DFT results

TaCuGe [Pnma] | r²SCAN+SOC | density of states within about 0.4 eV of the Fermi level 0.193 states/eV per atom
Mg15Si [#187], neutral V_Mg (site 3 of 5), 48-atom cell, Si-rich growth conditions | PET-OMAD-S (machine-learned potential) | formation energy 0.8 eV
AuBiSr [#187], (11-20) facet, 7.2 Å thick | r²SCAN+D3(BJ)-ATM (remark: doubtful: the k-mesh, or the interpolation on it, may be too coarse) | work function 3.4 eV
CuO3V [#8], (010) facet, 6.3 Å thick | HSE06 | electron affinity 4.5 eV
GeScZn2 [#123], In_Ge, 1 out of 8 | HSE06 | substitution energy 0.4 eV
Ag2CdP2S6 [#15] | MACE-MPA-0+D3(BJ) (machine-learned potential) | lowest optical phonon at the zone centre (negative if imaginary) 21.49 cm⁻¹
BaAu2SnS4 [C2221], Bi substituting for Sn, 1 in 4 | HSE06 | calculated widest gap near the Fermi level 1.407 eV | calculated gap between filled and empty levels 0.000 eV
AgRb5Sb2 [#166], neutral V_Rb (next to 8 Rb and 6 Sb), supercell of 32 atoms | MS1 | net spin moment of the cell 0.998 μB | largest spin moment on one atom 0.051 μB
Hf2S2Se4Sn [#156], P_Se (site 2 of 4), 1 out of 16 | rVV10 (remark: doubtful: the moment doesn't fit the electron count, so bands are partly filled on this k-mesh) | net spin moment of the cell 0.554 μB | largest spin moment on one atom 0.080 μB
Cd2Mg2S3Se2Zn [#8] | r2SCAN | electron effective mass 0.20 electron masses
CsIO6Ti [#149] | PBEsol | formation energy -1.6 eV per atom
Ag3AuMg [#63], (010) facet, 10.4 Å thick | PBEsol | surface energy 1.2 J/m²
C6FeMn2N6 [#162], neutral V_N, 30-atom supercell, referenced to the pure elements | PBEsol | formation energy 3.3 eV
AlGdO3 perovskite, (100) facet, 5.3 Å thick | PBEsol | electron affinity 2.7 eV
BaCd2Rb2S4 [#12] | WC (remark: doubtful: it includes the strain energy of another functional's geometry) | formation energy -1.2 eV per atom
FeTi4 [#87], (100) facet, 14.1 Å thick | PBEsol | work function 3.8 eV